Relaxed structures from a DFT study of B on Al's site next to interstitial H in AlN (P63mc)

They can include metastable forms and reference structures, such as a clean host or a free molecule. Learned potentials proposed many of the starting structures, and made any amorphous part.

A periodic cell (Al79BHN80, charge -1), relaxed in HSE06:
161
Lattice="-12.4285 0 0 6.2142 -5.3817 9.9579 -1.5536 13.4542 0" pbc="T T T"
Al -12.434 1.794 0
Al -9.334 1.788 0.004
Al -6.225 1.795 0.007
Al -3.114 1.796 0
Al -10.865 4.47 0.019
Al -7.772 4.476 0.005
Al -12.418 7.171 0.001
Al -9.309 7.171 0.01
Al -10.868 9.872 0.012
Al -7.766 9.869 0.006
Al -12.43 12.563 0.008
Al -9.326 12.57 0.019
Al -6.217 12.56 0.006
Al -3.11 12.562 0.007
N -10.881 -0.914 1.887
N -7.78 -0.876 1.925
N -4.671 -0.893 1.906
N -1.563 -0.899 1.904
N -9.354 1.775 1.883
N -6.241 1.793 1.909
N -3.126 1.795 1.898
N -0.022 1.795 1.882
N -10.858 4.461 1.925
N -7.781 4.466 1.908
N -4.651 4.499 1.861
N -1.55 4.485 1.893
N -9.314 7.169 1.91
N -6.211 7.168 1.883
N -3.104 7.174 1.891
N 0.011 7.163 1.905
N -10.871 9.864 1.908
N -7.772 9.874 1.908
N -4.663 9.865 1.897
N -1.554 9.858 1.897
Al -7.825 0.928 2.538
Al -4.684 0.906 2.501
Al -1.564 0.9 2.499
Al -9.32 3.523 2.538
Al -6.2 3.597 2.472
Al -3.109 3.592 2.479
Al -0.001 3.572 2.494
Al -10.863 6.255 2.499
Al -7.763 6.26 2.492
Al -4.657 6.279 2.482
Al -1.55 6.273 2.487
Al -9.322 8.964 2.497
Al -6.219 8.965 2.482
Al -3.108 8.968 2.486
Al 0.001 8.962 2.489
Al -10.889 11.665 2.499
Al -7.784 11.675 2.502
Al -4.671 11.662 2.493
Al -1.556 11.659 2.497
Al -10.902 0.884 2.551
N -6.147 3.629 4.348
N -9.339 -1.805 4.393
N -6.257 -1.758 4.401
N -3.134 -1.794 4.391
N -0.034 -1.846 4.39
N 1.373 0.794 4.35
N -4.704 0.913 4.399
N -1.62 0.896 4.392
N -7.877 0.993 4.445
N -9.286 3.449 4.446
N -3.1 3.596 4.384
N -0.008 3.577 4.389
N 1.574 6.224 4.401
N -7.762 6.253 4.394
N -4.654 6.293 4.383
N -1.55 6.273 4.388
N 0.002 8.944 4.391
N -9.326 8.956 4.395
N -6.231 8.973 4.385
N -3.118 8.958 4.386
Al -4.685 -0.88 4.982
Al -1.562 -0.899 4.967
Al 1.519 -0.889 4.954
Al -7.836 -0.834 4.986
Al -6.251 1.848 5.005
Al -3.138 1.799 4.982
Al -0.012 1.761 4.954
Al -7.734 4.435 5.002
Al 1.581 4.394 4.986
Al -4.638 4.502 4.976
Al -1.544 4.476 4.978
Al 0.017 7.146 4.977
Al -9.313 7.152 4.981
Al -6.219 7.173 4.976
Al -3.102 7.174 4.978
Al -1.56 9.843 4.979
Al -7.786 9.885 4.974
Al -4.669 9.866 4.972
Al 1.547 9.863 4.977
B -8.686 2.16 5.241
H -7.705 2.725 5.694
N 3.17 1.83 6.731
N -6.22 -3.581 6.875
N -3.107 -3.588 6.872
N -0.001 -3.598 6.881
N 3.104 -3.592 6.878
N -7.773 -0.886 6.885
N -4.658 -0.898 6.882
N -1.554 -0.9 6.873
N 1.554 -0.911 6.869
N -6.166 1.792 6.925
N -3.102 1.797 6.888
N -0.008 1.802 6.869
N -7.743 4.527 6.919
N -4.647 4.494 6.883
N -1.55 4.488 6.883
N 1.562 4.475 6.886
N -9.32 7.178 6.882
N -6.207 7.186 6.877
N -3.103 7.176 6.879
N 0.004 7.167 6.881
Al 1.592 0.919 7.324
Al -6.217 -1.786 7.464
Al -3.105 -1.795 7.463
Al 0.002 -1.794 7.458
Al 3.103 -1.793 7.456
Al -7.749 0.908 7.46
Al -4.638 0.889 7.49
Al -1.543 0.895 7.46
Al -6.197 3.597 7.49
Al -3.101 3.588 7.474
Al 0.003 3.582 7.463
Al 3.129 3.598 7.459
Al -7.761 6.301 7.482
Al -4.656 6.286 7.473
Al -1.553 6.279 7.474
Al 1.559 6.271 7.466
Al -6.217 8.978 7.462
Al -3.109 8.969 7.469
Al -0.002 8.965 7.468
Al 3.103 8.972 7.466
N 1.581 0.915 9.288
N -4.67 -4.485 9.355
N -1.561 -4.483 9.365
N 1.546 -4.485 9.37
N 4.652 -4.484 9.364
N -6.21 -1.79 9.366
N -3.106 -1.8 9.362
N 0 -1.793 9.365
N 3.112 -1.796 9.357
N -4.646 0.885 9.392
N -1.547 0.89 9.367
N 4.664 0.903 9.362
N -6.203 3.59 9.386
N -3.103 3.586 9.377
N -0.001 3.592 9.368
N 3.112 3.586 9.36
N -7.771 6.288 9.378
N -4.657 6.283 9.373
N -1.56 6.283 9.378
N 1.551 6.279 9.37
Al 1.561 -0.878 9.913
Al 4.663 -0.897 9.95
Al 0.019 1.786 9.925
Al 3.11 1.794 9.947
Al 1.556 4.483 9.952
Al 4.665 4.489 9.956

A periodic cell (Al79BHN80, net moment 1 μB), relaxed in HSE06:
161
Lattice="-12.4285 0 0 6.2142 -5.3817 9.9579 -1.5536 13.4542 0" pbc="T T T"
Al -6.197 1.794 -0.001
Al -3.092 1.784 0.003
Al -4.652 4.485 0.002
Al -12.438 7.196 0.01
Al -3.107 7.192 0.008
Al -1.558 9.922 0.045
Al -3.056 12.527 0.045
Al -6.183 12.551 0.013
N -10.689 -0.792 1.823
N -7.716 -0.885 1.891
N -4.61 -0.914 1.913
N -9.286 1.826 1.888
N -6.183 1.794 1.899
N -3.062 1.757 1.906
N 0.018 1.796 1.899
N -10.878 4.502 1.898
N -7.756 4.489 1.896
N -4.642 4.48 1.901
N -1.552 4.497 1.9
N -9.324 7.178 1.898
N -6.217 7.161 1.896
N -3.109 7.211 1.91
N -0.021 7.23 1.91
N -4.715 9.834 1.879
N -10.875 9.881 1.898
N -7.778 9.863 1.899
N -1.428 -1.018 1.974
N -1.602 10.03 1.975
H -0.654 12.175 2.133
Al -1.498 0.837 2.501
Al -7.742 0.908 2.483
Al -4.633 0.881 2.494
Al -10.836 0.96 2.481
Al -9.313 3.611 2.486
Al -6.202 3.589 2.487
Al -3.089 3.57 2.489
Al 0 3.597 2.486
Al -10.891 6.303 2.486
Al -7.77 6.278 2.488
Al -4.653 6.283 2.49
Al -1.563 6.301 2.491
Al -9.329 8.97 2.488
Al -6.237 8.952 2.488
Al -3.145 9.031 2.527
Al -0.03 9.046 2.504
Al -4.614 11.595 2.53
Al -10.798 11.661 2.482
Al -7.732 11.658 2.489
B -2.197 11.289 2.755
N -0.085 -1.845 4.215
N -9.328 -1.798 4.372
N -6.226 -1.795 4.392
N -3.145 -1.8 4.425
N -7.768 0.899 4.386
N -4.663 0.897 4.395
N -1.549 0.882 4.394
N 1.551 0.893 4.37
N -9.324 3.589 4.387
N -6.216 3.586 4.387
N -3.104 3.579 4.389
N 0.002 3.585 4.387
N -7.771 6.277 4.389
N -4.664 6.267 4.392
N -1.553 6.275 4.391
N 1.549 6.283 4.386
N -3.131 8.939 4.423
N -9.33 8.969 4.387
N -6.227 8.963 4.393
N -0.011 8.979 4.397
Al 1.51 -0.922 4.888
Al -7.778 -0.893 4.977
Al -4.681 -0.894 4.991
Al -1.58 -0.914 4.964
Al -9.322 1.793 4.977
Al -6.215 1.796 4.982
Al -3.104 1.786 4.977
Al 0 1.79 4.972
Al -7.768 4.483 4.978
Al -4.661 4.474 4.977
Al -1.552 4.482 4.976
Al 1.553 4.488 4.978
Al -9.324 7.175 4.977
Al -6.215 7.17 4.978
Al -3.11 7.157 4.986
Al -0.002 7.178 4.978
Al -7.778 9.865 4.98
Al -4.673 9.859 4.992
Al -1.581 9.85 4.966
Al 1.549 9.864 4.981
N 1.529 -0.913 6.816
N -6.221 -3.587 6.882
N -3.106 -3.587 6.886
N 0.003 -3.583 6.867
N 3.113 -3.592 6.882
N -7.779 -0.893 6.878
N -4.673 -0.891 6.892
N -1.548 -0.904 6.864
N -6.22 1.801 6.886
N -3.107 1.789 6.879
N 0.001 1.79 6.87
N 3.103 1.795 6.877
N -7.768 4.487 6.877
N -4.662 4.476 6.88
N -1.552 4.481 6.876
N 1.557 4.486 6.882
N -9.315 7.174 6.877
N -6.204 7.177 6.88
N -3.094 7.169 6.884
N 0.01 7.174 6.88
Al 1.55 0.884 7.447
Al -6.225 -1.792 7.472
Al -3.111 -1.789 7.46
Al -0.004 -1.797 7.469
Al 3.093 -1.795 7.45
Al -7.773 0.901 7.472
Al -4.667 0.904 7.474
Al -1.552 0.893 7.459
Al -6.222 3.595 7.483
Al -3.105 3.585 7.467
Al 0.002 3.584 7.461
Al 3.111 3.592 7.477
Al -7.761 6.28 7.463
Al -4.646 6.273 7.457
Al -1.54 6.274 7.47
Al 1.566 6.28 7.478
Al -6.214 8.978 7.458
Al -3.103 8.968 7.46
Al 0.003 8.968 7.466
Al 3.109 8.96 7.482
N -4.645 -4.459 9.349
N -4.626 6.281 9.349
N -1.537 -4.478 9.362
N 1.566 -4.489 9.369
N 4.675 -4.508 9.394
N -6.218 -1.791 9.372
N -3.104 -1.777 9.362
N 0.008 -1.791 9.366
N 3.107 -1.799 9.359
N -4.67 0.912 9.376
N -1.554 0.898 9.36
N 1.561 0.894 9.356
N 4.658 0.905 9.373
N -6.231 3.612 9.394
N -3.108 3.59 9.367
N -0.002 3.58 9.356
N 3.122 3.607 9.382
N -7.729 6.298 9.359
N -1.525 6.276 9.37
N 1.587 6.279 9.382
Al -3.089 -3.571 9.943
Al -6.169 7.199 9.894
Al -3.076 7.18 9.946
Al -6.204 -3.587 9.957
Al -4.663 -0.887 9.954
Al -1.548 -0.892 9.955
Al 4.657 -0.891 9.956
Al -3.107 1.797 9.955
Al 0.003 1.789 9.95
Al -4.657 4.494 9.956
Al -1.549 4.482 9.956
Al 1.546 4.478 9.956

A periodic cell (Al79BHN80, charge +1), relaxed in HSE06:
161
Lattice="-12.4285 0 0 6.2142 -5.3817 9.9579 -1.5536 13.4542 0" pbc="T T T"
Al -6.199 1.797 0.001
Al -3.093 1.781 0.005
Al -7.762 4.492 0.002
Al -4.653 4.479 0.004
Al -12.44 7.193 0.012
Al -9.322 7.176 0
Al -4.67 9.858 0.007
Al -1.568 9.926 0.036
Al -3.056 12.513 0.036
N -10.651 -0.767 1.799
N -7.715 -0.88 1.889
N -4.628 -0.898 1.9
N -3.06 1.744 1.91
N -9.282 1.835 1.888
N -6.186 1.798 1.9
N 0.016 1.779 1.9
N -10.88 4.499 1.901
N -7.755 4.494 1.9
N -4.642 4.471 1.902
N -1.55 4.485 1.9
N -9.326 7.178 1.901
N -6.213 7.163 1.899
N -3.105 7.184 1.9
N -0.028 7.234 1.916
N -4.692 9.846 1.909
N -10.888 9.885 1.899
N -7.777 9.866 1.901
N -1.409 -1.084 2.023
N -1.646 10.076 2.023
H -0.617 12.206 2.075
Al -1.499 0.848 2.518
Al -7.743 0.913 2.487
Al -4.643 0.894 2.499
Al -10.825 0.975 2.483
Al -9.311 3.617 2.491
Al -6.206 3.59 2.493
Al -3.089 3.565 2.492
Al 0.001 3.59 2.489
Al -10.89 6.3 2.49
Al -7.771 6.28 2.493
Al -4.661 6.266 2.492
Al -1.555 6.281 2.495
Al -6.241 8.949 2.495
Al -3.167 8.949 2.511
Al -9.331 8.968 2.488
Al -0.02 9.035 2.521
Al -4.695 11.615 2.514
Al -10.785 11.662 2.482
Al -7.745 11.659 2.49
B -2.047 11.371 2.717
N -0.1 -1.854 4.166
N -9.334 -1.8 4.371
N -6.226 -1.796 4.39
N -3.136 -1.806 4.398
N -7.77 0.898 4.389
N -4.663 0.894 4.397
N -1.55 0.885 4.398
N 1.547 0.888 4.37
N -9.325 3.587 4.393
N -6.217 3.585 4.392
N -3.105 3.578 4.391
N 0.002 3.583 4.39
N -7.772 6.276 4.395
N -4.663 6.267 4.393
N -1.553 6.275 4.393
N 1.549 6.281 4.391
N -3.132 8.95 4.395
N -9.332 8.968 4.388
N -6.23 8.961 4.396
N -0.007 8.974 4.403
Al 1.524 -0.915 4.899
Al -7.777 -0.892 4.98
Al -4.682 -0.896 4.992
Al -1.593 -0.898 4.963
Al -9.321 1.793 4.983
Al -6.217 1.797 4.988
Al -3.11 1.79 4.984
Al 0.001 1.794 4.981
Al -7.77 4.482 4.985
Al -4.663 4.472 4.982
Al -1.553 4.478 4.981
Al 1.553 4.486 4.985
Al -9.324 7.174 4.983
Al -6.217 7.166 4.982
Al -3.111 7.156 4.984
Al 0.001 7.169 4.985
Al -1.573 9.829 4.963
Al -7.782 9.863 4.983
Al -4.682 9.853 4.99
Al 1.555 9.862 4.988
N 1.525 -0.918 6.811
N -6.224 -3.589 6.884
N -3.103 -3.584 6.877
N 0 -3.578 6.852
N 3.115 -3.595 6.886
N -7.779 -0.896 6.878
N -4.669 -0.895 6.887
N -1.546 -0.908 6.851
N -6.22 1.801 6.893
N -3.108 1.787 6.882
N 0 1.789 6.874
N 3.102 1.793 6.884
N -7.77 4.486 6.888
N -4.663 4.474 6.884
N -1.552 4.479 6.88
N 1.556 4.485 6.891
N -9.315 7.172 6.886
N -6.203 7.177 6.885
N -3.092 7.175 6.876
N 0.011 7.174 6.886
Al 1.548 0.882 7.45
Al -6.224 -1.794 7.472
Al -3.11 -1.79 7.463
Al -0.005 -1.798 7.472
Al 3.095 -1.798 7.454
Al -7.771 0.898 7.474
Al -4.667 0.902 7.477
Al -1.553 0.893 7.461
Al -6.224 3.595 7.489
Al -3.106 3.583 7.47
Al 0.001 3.583 7.469
Al 3.109 3.59 7.482
Al -7.759 6.281 7.463
Al -4.642 6.272 7.451
Al -1.542 6.273 7.468
Al 1.565 6.278 7.482
Al -6.212 8.982 7.452
Al -3.104 8.97 7.46
Al 0.002 8.97 7.464
Al 3.111 8.956 7.489
N -4.64 -4.451 9.342
N -4.618 6.279 9.342
N -1.537 -4.475 9.36
N 1.563 -4.485 9.366
N 4.677 -4.522 9.413
N -6.217 -1.794 9.372
N -3.101 -1.773 9.36
N 0.005 -1.791 9.364
N 3.108 -1.804 9.362
N -4.673 0.912 9.379
N -1.554 0.897 9.361
N 1.558 0.887 9.357
N 4.66 0.9 9.374
N -6.24 3.619 9.414
N -3.11 3.588 9.372
N 0.001 3.581 9.369
N 3.119 3.604 9.4
N -7.722 6.302 9.371
N -1.528 6.276 9.367
N 1.586 6.277 9.399
Al -3.085 -3.564 9.943
Al -6.149 7.211 9.866
Al -3.074 7.183 9.943
Al -6.199 -3.588 9.955
Al -4.663 -0.887 9.956
Al 4.659 -0.897 9.956
Al 0.001 1.785 9.952
Al 3.107 1.794 9.953
Al -4.656 4.495 9.954
Al -1.552 4.482 9.956
Al 0.019 7.177 9.954

A periodic cell (Al79BHN80, net moment 1 μB), relaxed in HSE06:
161
Lattice="-12.4285 0 0 6.2142 -5.3817 9.9579 -1.5536 13.4542 0" pbc="T T T"
Al -6.222 1.794 0.008
Al -3.117 1.796 -0.001
Al -10.864 4.474 0.016
Al -7.771 4.479 0.01
Al -12.418 7.171 -0.001
Al -9.31 7.172 0.012
Al -3.102 7.177 0
Al -10.866 9.868 0.008
Al -7.767 9.869 0.008
Al -9.323 12.568 0.014
Al -6.218 12.559 0.005
Al -3.113 12.559 0
N -10.882 -0.915 1.88
N -7.779 -0.875 1.924
N -4.67 -0.893 1.906
N -1.563 -0.899 1.901
N -9.348 1.779 1.879
N -6.241 1.793 1.911
N -3.126 1.796 1.899
N -0.024 1.795 1.877
N -10.858 4.461 1.925
N -7.78 4.466 1.912
N -4.651 4.499 1.87
N -1.55 4.486 1.894
N -9.313 7.169 1.911
N -6.211 7.168 1.891
N -3.104 7.174 1.896
N 0.011 7.163 1.903
N -10.87 9.864 1.907
N -7.771 9.873 1.909
N -4.663 9.864 1.898
N -1.554 9.856 1.896
Al -10.896 0.887 2.417
Al -7.815 0.924 2.531
Al -4.683 0.903 2.497
Al -1.572 0.897 2.481
Al -9.318 3.533 2.533
Al -6.199 3.597 2.476
Al -3.109 3.594 2.481
Al -0.002 3.582 2.486
Al -10.863 6.26 2.497
Al -7.763 6.261 2.496
Al -4.657 6.28 2.489
Al -1.549 6.277 2.488
Al -9.319 8.963 2.495
Al -6.218 8.966 2.487
Al -3.109 8.968 2.487
Al 0.003 8.96 2.485
Al -10.881 11.659 2.489
Al -7.781 11.673 2.5
Al -4.672 11.66 2.49
Al -1.562 11.652 2.478
N 1.296 0.75 4.291
N -9.33 -1.804 4.39
N -6.253 -1.759 4.4
N -3.128 -1.792 4.39
N -0.021 -1.819 4.381
N -4.698 0.91 4.397
N -1.591 0.893 4.383
N -7.899 0.988 4.442
N -9.302 3.429 4.444
N -6.152 3.623 4.352
N -3.096 3.593 4.385
N -0.005 3.585 4.387
N -7.765 6.249 4.397
N 1.574 6.228 4.399
N -4.653 6.292 4.388
N -1.549 6.279 4.388
N -9.321 8.956 4.394
N -6.228 8.972 4.389
N -3.114 8.968 4.387
N 0.004 8.952 4.389
Al 1.542 -0.97 4.993
Al -4.681 -0.883 4.982
Al -1.567 -0.903 4.974
Al -7.82 -0.841 4.99
Al -6.249 1.844 5.003
Al -3.138 1.8 4.981
Al -0.072 1.822 4.994
Al -7.737 4.435 5.001
Al 1.582 4.411 4.99
Al -4.639 4.501 4.977
Al -1.55 4.491 4.98
Al -9.312 7.154 4.981
Al -6.218 7.171 4.98
Al -3.102 7.179 4.979
Al 0.017 7.152 4.978
Al -1.557 9.845 4.977
Al -7.782 9.883 4.977
Al -4.67 9.866 4.976
Al 1.556 9.853 4.977
B -8.676 2.165 5.246
H -7.705 2.724 5.703
N 3.148 1.817 6.716
N -6.218 -3.581 6.879
N -3.106 -3.587 6.876
N 0.002 -3.588 6.876
N 3.104 -3.588 6.877
N -7.772 -0.888 6.885
N -4.656 -0.897 6.881
N -1.55 -0.897 6.874
N 1.558 -0.902 6.873
N -6.171 1.789 6.92
N -3.096 1.794 6.883
N 0.001 1.802 6.873
N -7.749 4.52 6.916
N -4.647 4.491 6.882
N -1.548 4.487 6.882
N 1.56 4.476 6.886
N -9.321 7.178 6.881
N -6.208 7.183 6.882
N -3.101 7.178 6.878
N 0.004 7.171 6.88
Al 1.589 0.917 7.379
Al -6.213 -1.785 7.465
Al -3.105 -1.794 7.464
Al -0.001 -1.794 7.471
Al 3.112 -1.796 7.468
Al -7.751 0.905 7.46
Al -4.638 0.889 7.488
Al -1.547 0.893 7.472
Al -6.197 3.596 7.488
Al -3.1 3.588 7.474
Al 0.003 3.593 7.475
Al 3.122 3.597 7.459
Al -7.764 6.297 7.478
Al -4.654 6.284 7.47
Al -1.552 6.281 7.474
Al 1.558 6.275 7.467
Al -6.216 8.976 7.462
Al -3.106 8.97 7.466
Al -0.001 8.966 7.468
Al 3.103 8.971 7.464
N 1.578 0.914 9.305
N -4.668 -4.485 9.364
N -1.556 -4.482 9.364
N 1.546 -4.484 9.37
N 4.649 -4.484 9.363
N -6.21 -1.786 9.367
N -3.103 -1.797 9.363
N 0.002 -1.791 9.37
N 3.111 -1.794 9.362
N -4.646 0.887 9.389
N -1.544 0.891 9.371
N 4.66 0.904 9.359
N -6.204 3.589 9.384
N -3.101 3.585 9.376
N -0.001 3.59 9.372
N 3.11 3.582 9.358
N -7.773 6.284 9.376
N -4.654 6.28 9.372
N -1.558 6.282 9.377
N 1.55 6.278 9.37
Al -6.227 -3.584 9.94
Al -3.111 -3.589 9.944
Al 1.562 -0.881 9.929
Al 0.015 1.79 9.941
Al -6.215 7.17 9.945
Al 4.662 -0.893 9.951
Al 1.555 4.483 9.955
Al 4.663 4.484 9.951

A periodic cell (Al79BHN80, charge -1), relaxed in HSE06:
161
Lattice="-12.4285 0 0 6.2142 -5.3817 9.9579 -1.5536 13.4542 0" pbc="T T T"
Al -12.422 1.795 0.003
Al -6.191 1.788 0.001
Al -3.09 1.786 0.006
Al -4.651 4.492 0.005
Al -1.56 4.498 0.003
Al -12.438 7.198 0.011
Al -3.108 7.214 0.033
Al -10.872 9.872 0.002
Al -7.76 9.86 0.001
Al -1.55 9.92 0.045
Al -6.164 12.54 0.04
Al -3.053 12.535 0.045
N -10.705 -0.806 1.836
N -4.775 9.8 1.827
N -1.403 -0.954 1.931
N -7.711 -0.891 1.894
N -4.578 -0.933 1.933
N -9.286 1.817 1.887
N -6.175 1.788 1.901
N -3.062 1.771 1.907
N 0.023 1.814 1.901
N -10.874 4.502 1.897
N -7.757 4.48 1.895
N -4.641 4.491 1.903
N -1.554 4.51 1.903
N -6.227 7.15 1.895
N -9.323 7.174 1.899
N -0.013 7.226 1.909
N -3.11 7.25 1.927
N -10.862 9.876 1.899
N -7.788 9.858 1.901
N -1.537 10.02 1.932
H -0.672 12.156 2.145
Al -1.495 0.839 2.491
Al -7.738 0.902 2.481
Al -4.617 0.861 2.494
Al -10.844 0.95 2.479
Al -9.314 3.602 2.481
Al -6.195 3.587 2.483
Al -3.09 3.577 2.488
Al -0.002 3.606 2.485
Al -10.891 6.303 2.484
Al -7.771 6.269 2.486
Al -4.641 6.307 2.49
Al -1.575 6.327 2.492
Al -6.248 8.943 2.483
Al -9.328 8.968 2.49
Al -0.03 9.049 2.495
Al -10.801 11.656 2.483
Al -7.709 11.655 2.49
Al -3.148 9.181 2.57
Al -4.491 11.52 2.572
B -2.329 11.214 2.778
N -0.071 -1.838 4.247
N -9.326 -1.798 4.375
N -6.231 -1.795 4.397
N -7.768 0.899 4.384
N -4.665 0.9 4.399
N -1.55 0.88 4.393
N 1.553 0.895 4.369
N -9.324 3.587 4.381
N -6.216 3.585 4.383
N -3.104 3.579 4.389
N 0.001 3.585 4.387
N -7.771 6.275 4.387
N -4.665 6.263 4.395
N -1.551 6.273 4.394
N 1.549 6.282 4.384
N -9.33 8.968 4.39
N -6.227 8.962 4.394
N -0.012 8.979 4.396
N -3.165 -1.792 4.476
N -3.133 8.918 4.474
Al 1.503 -0.927 4.886
Al -7.78 -0.895 4.977
Al -4.688 -0.89 4.998
Al -1.575 -0.929 4.963
Al -9.324 1.79 4.973
Al -6.215 1.796 4.978
Al -3.102 1.782 4.975
Al -0.002 1.785 4.966
Al -7.768 4.482 4.972
Al -4.662 4.474 4.974
Al -1.552 4.483 4.973
Al 1.553 4.488 4.974
Al -3.109 7.148 4.995
Al -9.324 7.175 4.974
Al -6.213 7.171 4.976
Al -0.005 7.182 4.975
Al -7.775 9.866 4.979
Al -4.667 9.861 5.004
Al -1.588 9.86 4.967
Al 1.545 9.864 4.978
N 1.533 -0.909 6.824
N -6.22 -3.586 6.883
N -3.11 -3.592 6.903
N 0.008 -3.587 6.88
N 3.111 -3.591 6.881
N -7.781 -0.891 6.88
N -4.682 -0.886 6.904
N -1.549 -0.903 6.876
N -6.222 1.8 6.882
N -3.108 1.789 6.879
N 0.002 1.786 6.864
N 3.103 1.795 6.871
N -7.767 4.485 6.867
N -4.662 4.475 6.877
N -1.553 4.481 6.871
N 1.556 4.485 6.873
N -9.314 7.175 6.869
N -6.203 7.175 6.877
N -3.092 7.155 6.899
N 0.011 7.173 6.877
Al 0 3.58 7.449
Al -6.228 -1.791 7.476
Al -3.114 -1.789 7.455
Al -0.002 -1.798 7.468
Al 3.091 -1.794 7.452
Al -7.776 0.904 7.476
Al -4.669 0.906 7.476
Al -1.551 0.891 7.458
Al 1.553 0.886 7.45
Al -6.222 3.594 7.478
Al -3.105 3.585 7.466
Al 3.112 3.592 7.473
Al -7.761 6.279 7.458
Al -4.648 6.27 7.464
Al -1.534 6.271 7.478
Al 1.567 6.28 7.474
Al -6.216 8.973 7.465
Al -3.101 8.962 7.458
Al 0.004 8.964 7.472
Al 3.108 8.962 7.477
N -0.013 3.572 9.333
N -7.73 6.297 9.342
N -4.649 -4.466 9.357
N -1.535 -4.482 9.365
N 1.572 -4.497 9.376
N 4.673 -4.497 9.38
N -6.222 -1.788 9.375
N -3.105 -1.781 9.363
N 0.011 -1.793 9.37
N 3.107 -1.795 9.361
N -4.67 0.912 9.377
N -1.554 0.895 9.361
N 1.564 0.901 9.36
N 4.654 0.912 9.377
N -6.222 3.607 9.379
N -3.107 3.589 9.365
N 3.123 3.611 9.365
N -4.629 6.28 9.356
N -1.516 6.274 9.378
N 1.593 6.277 9.367
Al -3.089 -3.577 9.941
Al 1.537 4.473 9.94
Al -6.181 7.19 9.909
Al -4.663 -0.887 9.952
Al -1.547 -0.896 9.952
Al -3.106 1.797 9.956
Al 0.002 1.791 9.951
Al -3.072 7.175 9.951
